r2SCAN+rVV10 gives monoclinic cesium silver scandium chloride (CsAgScCl₅) (C2/c) an electron DOS effective mass of 1.5 m_0, an electron effective density of states (Nc) at 300 K of 4.7e+19 cm⁻³, a CB1–CB2 separation of 0.18 eV, a hole mass of 2.4 m_0, a m*_DOS,h of 2.2 m_0 and an effective density of states in the valence band at 300 K of 8.1e+19 cm⁻³.